DFT results

amorphous Ge38Te32Se30; r2SCAN with HSE06's shift (remark: a learned potential made the glass; this method failed a lab check: Tauc gap, between like materials); calculated optical band gap E$_g$ from the Tauc plot: 0.778 eV
a-In$_2$O$_3$-SnO$_2$-Al$_2$O$_3$ (molar ratio 27.9:52.9:19.1); r2SCAN+rVV10 (remark: a learned potential made the glass); dens.: 5.927 g/cc; Young's modulus E: 123 GPa; average number of nearest neighbors per cation: 5.48; average bond length: 2.045 Å; energy of formation: -2.12 eV/atom
amorphous Ni31Fe26Co25B18; DFT (r2SCAN) (remark: a learned potential made the glass); dens.: 8.057 g/cc; CN_avg: 12.0; average bond length: 2.425 Å; energy of formation: -0.00180 eV/atom
amorphous Si80Ca20 oxynitride with 7% N; r2SCAN+rVV10 (remark: a learned potential made the glass); dens.: 2.551 g/cc; Young's modulus E: 75.6 GPa; average number of nearest neighbors per cation: 4.42; average bond length: 1.857 Å; energy of formation: -2.88 eV/atom
a-SnO$_2$-HfO$_2$-ZrO$_2$ (27 mol% HfO$_2$ and 12 mol% ZrO$_2$, balance SnO$_2$); r2SCAN with HSE06's shift (remark: a learned potential made the glass); calculated optical band gap E$_g$ from the Tauc plot: 3.30 eV; refractive index (633 nm): 2.066
a-Te$_{54}$Se$_{20}$Ge$_{17}$S$_9$; r2SCAN+rVV10 (remark: a learned potential made the glass); dens.: 4.921 g/cc; Young's modulus E: 17.1 GPa; CN_avg: 2.40; average bond length: 2.565 Å; energy of formation: -0.0268 eV/atom
a-SnO$_2$-ZnO-In$_2$O$_3$ (27.5 mol% ZnO and 9.9 mol% In$_2$O$_3$, balance SnO$_2$); DFT (r2SCAN) (remark: a learned potential made the glass); static dielectric constant: 14.6
a-TiO$_2$-SiO$_2$-ZrO$_2$ (25 mol% SiO$_2$ and 15 mol% ZrO$_2$, balance TiO$_2$); r2SCAN with HSE06's shift (remark: a learned potential made the glass); calculated optical band gap E$_g$ from the Tauc plot: 4.28 eV; refractive index (633 nm): 2.104